{"compound": "bare tetragonal SrTiO3(001), TiO2-ended", "system": "ordered monolayer of the thiol C6H6S (R-SH → RS* + H*, R = phenyl, H* on a surface anion), packing density 2.2 molecules/nm², 2 per supercell", "method": "r2SCAN+rVV10 on rev-vdW-DF2 geometries", "remark": "not checked against measurements", "reaction energy per molecule relative to the uncoated surface and gas-phase molecules (negative = favorable) [eV]": -1.89}
{"compound": "hydroxylated α-cristobalite SiO2(101) (single silanols, 4.9 OH/nm²)", "system": "reaction O-H* + Si(NMe2)4 → O-Si(NMe2)3* + HNMe2 (first ligand exchange), 1.63 nm² supercell", "method": "RPBE//r2SCAN+rVV10", "remark": "r2SCAN+rVV10 missed its lab check on barriers", "energy barrier relative to the adsorbed reactants [eV]": 1.09, "E_TS relative to the separated reactants [eV]": 1.47, "backward activation energy from the adsorbed product complex [eV]": 1.86, "largest energy rise from any state to any later state along the reaction coordinate, including product desorption [eV]": 1.47}
{"compound": "polar orthorhombic ZrO2 (space group Pca2_1) with 6.25% of the cations replaced by Al and 6.25% by Ta", "system": "biaxially strained (0%) (001) film, single Zr28Al2Ta2O64 SQS, coherent polarization reversal, O-crossing path through Pbcm (cation planes traversed)", "method": "LDA", "remark": "the same calculation in r2SCAN+rVV10 missed its lab check; real films switch at far lower fields", "forward-switching intrinsic E_c, from the steepest gradient of the energy–polarization path [MV/cm]": 14.3, "intrinsic coercive field from max. dE/dP along the path, backward switching [MV/cm]": 14.7}
{"compound": "interstitial H at the Σ5 (210)[001] symmetric tilt grain boundary in diamond-cubic Si", "system": "most stable interstitial site, charge +1, one solute atom per 0.99 nm²", "method": "r2SCAN", "remark": "not checked against measurements; no finite-size charge correction", "solute segregation energy, referenced to an interstitial site in bulk Si (negative values favour segregation) [eV]": -0.38}